Simulation summary

DFT (PBEsol) predicts that Rb₂NbBr₂I₄ (space group C2/m) (+0.5% uniaxial strain along [100]) has a theoretical energy gap of 0.00 eV. r2SCAN meta-GGA gives Ru₃IrNiAl₅ (space group P4mm) a formation enthalpy of -0.81 eV per atom.